Calculated properties

## VCu3Se2Te2 [R3m, no. 160]
MACE-MPA-0 (machine-learned potential) results
bulk modulus B0: 28 GPa

## NbW6Ta [P4/mmm, no. 123]
PET-OMat-S (machine-learned potential) results
bulk modulus B0: 266 GPa

## AlHf3 [Pm-3n, no. 223]
DFT (PBEsol) results
bulk modulus B0: 115 GPa

## GaIn5P4Sb2 [Pmm2, no. 25]
PET-MAD-S 1.6 (machine-learned potential) results
bulk modulus B0: 58 GPa

## BiSc3N2 [P6_3/mmc, no. 194]
PET-OMat-S (machine-learned potential) results
bulk modulus B0: 117 GPa

## SmSeF [P4/nmm, no. 129]
SevenNet-l3i5 (machine-learned potential) results
bulk modulus B0: 95 GPa

## Ti6CSb [R-3, no. 148]
MACE-MPA-0 (machine-learned potential) results
bulk modulus B0: 127 GPa

## InMgB4 [P6/mmm, no. 191]
PET-MAD-S 1.6 (machine-learned potential) results
remark: doubtful: it relaxed to a cell whose proportions differ from the given one's by over 8%
bulk modulus B0: 147 GPa

## MgZrPd2 [P63/mmc]
PET-OMAD-S (machine-learned potential) results
bulk modulus B0: 125 GPa

## CuHf3 [P4/mmm, no. 123]
DFT (r2SCAN) results
bulk modulus B0: 119 GPa

## In2AlCu3Pt6 [C2/m, no. 12]
DFT (PBEsol) results
bulk modulus B0: 204 GPa

## Ta6CrMo5 [Immm]
MACE-MPA-0 (machine-learned potential) results
bulk modulus B0: 275 GPa